a-Al3O3N, one Ne atom, at one cell's bottleneck, in a ring of 6 Al, 3 N and 3 O atoms, centred 1.12 Å from the nearest atom of the undisturbed glass, closest contact Ne to Al 2.12 Å, at the transition state by r2SCAN+rVV10 (remark: a learned potential made the glass; bonds of the glass change; the top is approximate, as no saddle converged) → Bader charge of Ne -0.08 e, largest displacement of an atom of the glass 1.08 Å, strain energy of the glass 1.97 eV